| compound | symmetry | theory | result |
|---|---|---|---|
| lithium bismuth neptunium selenide Li$_2$BiNpSe$_4$ | P2/m | r2SCAN meta-GGA | VB effective density of states at 300 K 5.1e+19 cm^-3; energy separation to the next valence band of the same spin 0.17 eV; ΔE to VB top of opposite spin 1.25 eV |
| rubidium thallium indium bromide RbTl$_2$InBr$_6$ | R$\bar{3}$ | r2SCAN+rVV10 | closest In–Br contact distance 2.68 angstrom; closest Rb–Br contact distance 3.32 angstrom; closest Tl–Br contact distance 3.33 angstrom |
| Ni$_2$PdPt intermetallic | Pmmm | HSE06 hybrid DFT | calculated band-gap energy 0.0 eV |
| YCo$_6$Sn$_6$ intermetallic | Immm | r2SCAN meta-GGA | formation energy from the elements 0.0 eV atom⁻¹ |
| Y$_6$MnGa$_2$ intermetallic | P$\bar{6}$2m | r2SCAN meta-GGA | closest Y–Mn contact distance 2.94 angstrom; closest Y–Ga contact distance 3.16 angstrom |
| La3YMg2 | P2/m | r2SCAN meta-GGA | density 4.61 g cm⁻³ |
| C$_{20}$H$_{14}$Co | P$\bar{1}$ | r2SCAN+rVV10 | Bader volume averaged over Co sites 10.9 Å^3; Bader volume averaged over C sites 10.8 Å^3; Bader volume averaged over H sites 6.6 Å^3 |
| La$_2$PtAu$_3$Sn$_4$ intermetallic | P$\bar{4}$m2 | r2SCAN meta-GGA | CIELAB lightness L* 79; a* coordinate in CIELAB color space 0.00; yellowness (b*) 4; C* 4 |
| ZnIn$_2$Ga$_3$ intermetallic | Cm | r2SCAN meta-GGA | imaginary part of the interband dielectric function at 3 eV 8.0; imaginary part of the interband dielectric function at 5 eV 1.6 |
| Cs$_2$MoO$_2$S$_2$ | C2/c | r2SCAN+rVV10 | electron mass parallel to the c-axis 0.98 m_0; b-axis electron effective mass 1.4 m_0 |
| HfMnRu$_2$ intermetallic | P4/mmm | r2SCAN meta-GGA | bare intraband plasma frequency ħω_p 4.80 eV; smallest principal Drude plasma energy ħω_p 4.67 eV; lowest volume plasmon energy E$_p$ 15.64 eV; total solar absorptance of an opaque surface 44 %; luminous transmittance of a 10 nm thick film 22 %; bandwidth of hyperbolic dispersion 0.00 eV |
| rhodium palladium platinum germanide RhPd$_2$PtGe$_2$ | Pmc2$_1$ | r2SCAN meta-GGA | germanium 4s occupation number per atom 1.4; E$_F$-referenced center of mass of the occupied Ge 4s partial DOS -9.81 eV; germanium 4p occupation number per atom 2.7; E$_F$-referenced center of mass of the occupied Ge 4p partial DOS -4.62 eV |
| KC$_2$O$_4$N$_5$·2H$_2$O | P1 | r2SCAN+rVV10 | DOS effective mass m*$_{DOS}$ (holes) 14 m_0; VB effective density of states at 300 K 1.3e+21 cm^-3; energy offset between the first and second valence bands 0.01 eV |
| magnesium ditantalate | Pmn2$_1$ | r2SCAN meta-GGA | magnitude of the Ta quadrupole coupling constant 654 MHz; highest NQR transition frequency for Ta 133 MHz |
| nickel(II) perchlorate | R$\bar{3}$ | r2SCAN+rVV10 | net magnetic moment μ 0.2 μB/atom |
| thorium ruthenium bromide Th$_2$RuBr$_2$ | R$\bar{3}$m | r2SCAN+rVV10 | N(E$_F$) including spin-orbit coupling 0.21 per eV per atom |